When the (010) surface of TlAlPAs [Pm] (6.2 Å film) is calculated with DFT-PBE, the surface energy γ is 0.47 J/m^2.
When the (100) surface of HfO2 [C2/m] (18.9 Å film) is calculated with MACE-MPA-0 (machine-learned potential), the surface energy γ is 1.62 J/m^2.
When wurtzite CdS (10-10) (10.7 Å thick film) is calculated with revPBE+D3(BJ) (remark: doubtful: it includes the strain energy of another functional's geometry), the surface energy γ is 0.61 J/m^2.
We ran r²SCAN+rVV10 on the (110) surface of AuAgZn2 [Fm-3m] (6.6 Å film) (remark: doubtful: it includes the strain energy of another functional's geometry) and found that its surface energy γ is 1.13 J/m^2.
When anti-NiAs-type NbN (10-10) (5.1 Å thick film) is calculated with r²SCAN+rVV10 (remark: doubtful: it includes the strain energy of another functional's geometry), the surface energy γ is 2.67 J/m^2.
When HfZr2N3 (010) [Pmmn] (4.6 Å thick film) is calculated with DFT (r2SCAN) (remark: doubtful: it includes the strain energy of another functional's geometry), the surface energy γ is 1.64 J/m^2.
We ran MEAM (force field) on CoAl6 (001) [C2/m] (6.3 Å thick film) and found that its surface energy γ is 0.99 J/m^2.
We ran DFT (r2SCAN) on the (11-20) surface of In3GaAlP5 [R3m] (6.1 Å film) and found that its surface energy γ is 0.81 J/m^2.
When the (11-20) surface of InAlPSb [P3m1] (6.5 Å film) is calculated with PET-OMAD-S (machine-learned potential), the surface energy γ is 0.58 J/m^2.
When ordered Ta0.5Nb0.5C (100) [C2/m] (15.9 Å thick film) is calculated with PET-OMAD-S (machine-learned potential), the surface energy γ is 3.33 J/m^2.
When the (110) surface of PtAl [P4/mmm] (6.8 Å film) is calculated with EAM (force field), the surface energy γ is 1.51 J/m^2.
We ran DFT-PBE on SrZn2Si2 (010) [Imm2] (8.9 Å thick film) and found that its surface energy γ is 0.61 J/m^2.